Computed values

Compound  Space group  Case  Method  Remark  Result
diamond cubic Si  Fd3̄m  substitutional iridium, μ_tot(q = 0) = 1 μB, μ_tot(q = -1) = 0 μB  r²SCAN  one charge would lose its carrier to a band; such energies were too low in their lab check  vertical photoionization energy (electron release from charge -1) 0.12 eV; vertical emission energy if radiative (hole capture at charge -1) 0.65 eV
alpha-quartz GeO₂  P3₁21  germanium vacancy, overall spin moment 0 μB when the defect charge is 0, 1 μB when it is -1, metastable arrangement when it is -1  r²SCAN  one charge is never the lowest (negative U); such energies were too low in their lab check  vertical photoionization energy (electron release from charge -1) 1.94 eV; vertical emission energy if radiative (hole capture at charge -1) 2.28 eV
4H-SiC  -  arsenic–hydrogen defect pair (As_Si–Hᵢ), at the k site of the Si sublattice, magnetization 0 μB (charge state +2) and 1 μB (charge state +1), metastable geometry in charge state +2  r²SCAN  one charge is never the lowest (negative U); the pair isn't bound at some charges; such energies were too low in their lab check  vertical photoionization energy (electron release from charge +1) 2.60 eV
α-Al₂O₃  -  substitutional germanium on the aluminum site, μ_tot(q = -1) = 0 μB, μ_tot(q = -2) = 1 μB  HISS  one charge is never the lowest (negative U); such values missed their lab check  vertical photoionization energy (electron release from charge -2) 2.86 eV; vertical emission energy if radiative (hole capture at charge -2) 6.58 eV
monoclinic HfO₂  -  tantalum–hydrogen defect pair (Ta_Hf–Hᵢ), overall spin moment 1 μB when the defect charge is -1, 2 μB when it is -2, metastable arrangement when it is -1  HISS  the pair isn't bound at some charges; such values missed their lab check  vertical photoionization energy (electron release from charge -2) 1.58 eV
monoclinic Ga₂O₃  -  magnesium–vacancy defect pair (Mg_Ga–V_Ga), on a 4-coordinated Ga (⟨Ga–O⟩ = 1.84 Å) and a 6-coordinated Ga (⟨Ga–O⟩ = 2.00 Å), M = 1 μB (q = +1) and 2 μB (q = 0), metastable structure at q = +1, 0  r²SCAN  the same atoms are lower as another defect; may be a broken-symmetry spin state; one charge is never the lowest (negative U); the pair isn't bound at some charges; the host also self-traps holes; such energies were too low in their lab check  vertical photoionization energy (hole release from charge +1) 1.15 eV
HfZrO₄  Pc  nitrogen interstitial defect, overall spin moment 0 μB when the defect charge is +3, 1 μB when it is +2, metastable arrangement when it is +3  HSE  the host also self-traps holes; such energies were too low in their lab check  vertical photoionization energy (hole release from charge +3) 2.56 eV
diamond-cubic Ge  -  aluminum–sulfur defect pair (Al_Ge–S_Ge), μ_tot(q = 0) = 1 μB, μ_tot(q = -1) = 0 μB  HISS  it has rearranged away from the named sites; such values missed their lab check  vertical photoionization energy (electron release from charge -1) 0.84 eV; vertical emission energy if radiative (hole capture at charge -1) 0.22 eV
baddeleyite (ZrO₂)  -  substitutional selenium on the oxygen site, O site, CN = 3 (Zr), d_avg = 2.09 Å, M = 0 μB (q = +8), 1 μB (q = +7)  HSE  it has rearranged away from the named sites; one charge is never the lowest (negative U); an unsure charge correction; the host also self-traps holes; such energies were too low in their lab check  vertical photoionization energy (hole release from charge +8) 3.22 eV
rutile TiO2  P42/mnm  Pt on Ti's site, net spin 1 μB at charge +1 and 0 μB at charge 0  r²SCAN  depends on the cell's size; the host also self-traps holes; such energies were too low in their lab check  vertical photoionization energy (hole release from charge +1) 0.81 eV
cubic Y₂O₃  Ia3̄  oxygen self-interstitial, μ_tot(q = +2) = 0 μB, μ_tot(q = +1) = 1 μB  DD-r2SCAN  the host also self-traps holes; such values missed their lab check  vertical photoionization energy (hole release from charge +2) 5.63 eV